Computed values

Formula  Space group  System  Method  Remark  Work function φ [eV]
InSb  -  (110) film, about 8 Å thick, with N for the outermost Sb  hybrid DFT (HSE06)  doubtful: this k-mesh is coarse for a metal  4.36
trigonal Hf$_{10}$Ga$_6$C  P$\bar{3}$1m, #162  (10$\bar{1}$1) surface, 8.7 Å thin film  DFT (PBEsol)  -  3.63
monoclinic TiNbSi$_4$  C2/m, #12  (100) surface, 13.6 Å thin film  HSE12s  -  4.27
ScZr4N4  I4/m  (001) surface, 9.1 Å film  r2SCAN+SOC  -  2.59
tetragonal TaV$_2$Fe$_3$  P4/mmm, #123  (110) surface, 9.9 Å thin film  DFT (PBEsol)  -  4.68
monoclinic Y$_6$P$_5$As  C2/m, #12  (010) surface, 6.0 Å thin film  HSEsol  -  3.88
orthorhombic Ti$_2$Al  Pnma, #62  (010) surface, 9.0 Å thin film  MS-B86bl  -  4.22
tetragonal CaYPt$_2$  P4/mmm, #123  (110) surface, 4.9 Å thin film  hybrid DFT (HSE06)  -  2.86
L12 DyAl$_3$  -  (111) surface, 4.9 Å thin film  DFT (r2SCAN)  -  3.23
tetragonal Ga$_2$SnTe  I$\bar{4}$2d, #122  (110) surface, 6.5 Å thin film  DFT-LDA  doubtful  4.64
Pd4Te  P-421c  (001) surface, 11.5 Å film  rVV10  -  4.92
Hf2Ni2Sn  P42/mnm  (100) surface, 10.5 Å film  r2SCAN+rVV10  -  3.89